Computed values

r2SCAN+rVV10 run on MFM capacitor at V = 0 (film: Pca21 Hf0.5Zr0.5O2 (001), both electrodes: W (110)), 8 cation planes thick, ordered alloy, bcc W strained to fit the film, abrupt single-domain model, polarization counted from cubic fluorite, with La in place of all the outermost cations and 1/2 O removed for each outermost cation at its top interface, polarized toward the top interface (remark: not checked against measurements) finished: normal component of the zero-field polarization for the geometry of the film's central layers, measured from centrosymmetric cubic fluorite = 54.2 μC/cm², electric displacement field at the center of the film = 54.3 μC/cm², perpendicular strain ε⊥ at the centre of the film, measured from bulk with the same in-plane lattice = 0.1 %, mean cation–anion relative polar displacement along the plane normal in the bulk = 0.29 Å
r2SCAN+rVV10 run on tetragonal P4mm BaTiO3(001) ferroelectric capacitor with Ir(001) electrodes under short-circuit boundary conditions, 16 cation planes thick, ending in TiO2 below and BaO above, fcc Ir strained to fit the film, abrupt single-domain model, polarized toward the top interface (remark: not checked against measurements) finished: polarization perpendicular to the film for the geometry of its central layers, taken at zero electric field = 38.9 μC/cm², electric displacement field at the center of the film = 39.8 μC/cm², perpendicular strain ε⊥ at the centre of the film, measured from bulk with the same in-plane lattice = 0.5 %, mean cation–anion relative polar displacement along the plane normal in the bulk = 0.14 Å
r2SCAN+rVV10 run on tetragonal P4mm PbTiO3(001) ferroelectric capacitor with Pt(001) electrodes under short-circuit boundary conditions, 17 cation planes thick, ending in TiO2, fcc Pt strained to fit the film, abrupt single-domain model, with Zr in place of all the outermost cations at its top interface, polarized away from the top interface (remark: not checked against measurements) finished: polarization perpendicular to the film for the geometry of its central layers, taken at zero electric field = 92.9 μC/cm², electric displacement field at the center of the film = 92.9 μC/cm², perpendicular strain ε⊥ at the centre of the film, measured from bulk with the same in-plane lattice = 0.2 %, mean cation–anion relative polar displacement along the plane normal in the bulk = 0.41 Å
r2SCAN+rVV10 run on metal-ferroelectric-metal stack of (001)-oriented Pca2_1 Hf0.5Zr0.5O2 and Rh(001) electrodes at zero bias, 8 cation planes thick, ordered alloy, fcc Rh strained to fit the film, abrupt single-domain model, polarization counted from cubic fluorite (remark: not checked against measurements; the electrode is strained by up to 6.2%; an electrode reconstructed) finished: normal component of the zero-field polarization for the geometry of the film's central layers, measured from centrosymmetric cubic fluorite = 61.0 μC/cm², electric displacement field at the center of the film = 62.1 μC/cm², perpendicular strain ε⊥ at the centre of the film, measured from bulk with the same in-plane lattice = -0.3 %
r2SCAN+rVV10 run on MFM capacitor at V = 0 (film: Pca21 Hf0.5Zr0.5O2 (111), both electrodes: Ru (0001)), 6 cation planes thick, ordered alloy, hcp Ru strained to fit the film, abrupt single-domain model, polarization counted from cubic fluorite, with Nb in place of all the outermost cations and 1/2 O added for each outermost cation at its top interface, polarized away from the top interface (remark: not checked against measurements) finished: normal component of the zero-field polarization for the geometry of the film's central layers, measured from centrosymmetric cubic fluorite = 37.2 μC/cm², electric displacement field at the center of the film = 39.3 μC/cm², perpendicular strain ε⊥ at the centre of the film, measured from bulk with the same in-plane lattice = 0.0 %, mean cation–anion relative polar displacement along the plane normal in the bulk = 0.17 Å
r2SCAN+rVV10 run on a shorted capacitor of polar (Pca21) ZrO2 (001) between Co-ended CoSi2(001) electrodes, 8 cation planes thick, fluorite-type CoSi2 strained to fit the film, abrupt single-domain model, polarization counted from cubic fluorite (remark: not checked against measurements) finished: normal component of the zero-field polarization for the geometry of the film's central layers, measured from centrosymmetric cubic fluorite = 69.8 μC/cm², electric displacement field at the center of the film = 72.9 μC/cm², perpendicular strain ε⊥ at the centre of the film, measured from bulk with the same in-plane lattice = -0.6 %, mean cation–anion relative polar displacement along the plane normal in the bulk = 0.29 Å